Q: What does r2SCAN on HSE06 geometries give for the N-N pair (N_O–N_O) in anatase titania (charge +1, spin 1/2, about Cs symmetry, nucleus: Ti with 5 O at 1.93 to 2.01 Å and 1 N at 2.05 Å, 2.05 Å from the atom with the most spin) (remark: not checked against measurements; this charge is never the stable one)?
A: The ⁴⁷Ti quadrupolar coupling constant is 15.0 MHz.

Task: estimate the HSE06 result for the F-Ti pair (F_i–Ti_Hf) in monoclinic hafnium dioxide [P21/c] (charge -2, spin 1/2, about C1 symmetry, nucleus: Ti with 7 O at 1.97 to 2.39 Å, part of the defect and with the most spin) (remark: not checked against measurements).
Answer: ⁴⁷Ti quadrupolar coupling constant 41.4 MHz and ηQ 0.02